Computed values

r2SCAN+rVV10 predicts that tetragonal TiSiSe (P4/nmm) has a density of 5.28 g/cm³, an energy above competing phases of -14 meV/atom, a cohesive energy of 5.12 eV/atom and a states at Fermi level of 0.13 per eV per atom.

DFT-r2SCAN predicts that triclinic SrSn$_3$O$_7$ (P$\bar{1}$) has a density of 6.71 g/cm³, an energy above competing phases of 131 meV/atom and a cohesive energy of 4.88 eV/atom.

r2SCAN+rVV10 gives trigonal ordered Na$_{0.5}$Li$_{0.5}$Cu$_2$Sn (P$\bar{3}$m1) a density of 5.89 g/cm³, an energy above competing phases of 113 meV/atom, a cohesive energy of 3.34 eV/atom and a states at Fermi level of 0.30 per eV per atom.

r2SCAN+U+rVV10 predicts that Pb2Mn3O8 (R-3m) has a density of 6.76 g/cm³ and an energy above competing phases of 48 meV/atom.

DFT-r2SCAN gives rhombohedral Ac$_6$WO$_{12}$ (R$\bar{3}$) a density of 8.62 g/cm³, an energy above competing phases of 11 meV/atom and a cohesive energy of 6.76 eV/atom.

r2SCAN+D4 gives FrLi3Al8Sb4Te8 (I-4m2) a density of 4.43 g/cm³ and an energy above competing phases of 27 meV/atom.

DFT-r2SCAN predicts that BiCuOSe (P4/nmm) has a density of 8.80 g/cm³, an energy above competing phases of -9 meV/atom and a cohesive energy of 3.60 eV/atom. In the lab, it shows a density of 8.9 g/cm³ (298 K, theoretical density from cell).

DFT-r2SCAN predicts that cubic TiTa$_3$C$_4$ (Pm$\bar{3}$m) has a density of 12.15 g/cm³, an energy above competing phases of 8 meV/atom and a states at Fermi level of 0.30 per eV per atom.